DFT-PBE gives the (110) cubic BP surface (6.4 Å film) an ionization potential (IP) of 5.77 eV. PBE+D3(BJ) gives a freestanding sheet of Cd$_{2}$HgCl$_{6}$ (space group C2/m, #12) (1 layer) an ionization potential (IP) of 7.69 eV. DFT-PBE predicts that the (110) CuBS$_{2}$ surface (space group I$\bar{4}$2d, #122) (5.3 Å film) has an ionization potential (IP) of 5.59 eV. DFT-r2SCAN predicts that a freestanding sheet of AlBN$_{2}$ has an ionization potential (IP) of 5.53 eV. DFT-PBEsol predicts that the (0001) surface of beta-Ge3N4 (space group P63/m) (6.2 Å film) has an ionization potential (IP) of 6.29 eV. DFT-PBEsol predicts that the (10$\bar{1}$0) Cd$_{5}$MgS$_{5}$Se surface (space group P31m, #157) (18.6 Å film) has an ionization potential (IP) of 6.06 eV. In the lab, GaN (P63mc) shows an ionisation energy of 7.5 eV (p-type; sum of electron affinity and band gap). PBE+D4 gives the (10$\bar{1}$0) wurtzite GaN surface (space group P6$_{3}$mc, #186) (11.0 Å film) an ionization potential (IP) of 5.64 eV. DFT-r2SCAN gives the (110) surface of lime (CaO) (10.2 Å film) an ionization potential (IP) of 3.79 eV. DFT-PBEsol predicts that the (111) diamond-cubic Ge surface (13.1 Å film, hydrogen-capped) has an ionization potential (IP) of 4.40 eV. rev-vdW-DF2 gives a freestanding sheet of SnZnSSe (space group R3m, #160) (1 layer) (remark: doubtful) an ionization potential (IP) of 5.86 eV. DFT-r2SCAN predicts that the (11$\bar{2}$0) beta-KBiS$_{2}$ surface (8.3 Å film) has an ionization potential (IP) of 4.55 eV. In the lab, SnS2 (P-3m1) shows an ionisation energy of 6.44 eV (single crystal, 300 K, slight surface contamination, possible band bending, XPS). HSE06@PBE gives the (110) surface of SnS2 (space group I-42d) (13.6 Å film) an ionization potential (IP) of 7.27 eV.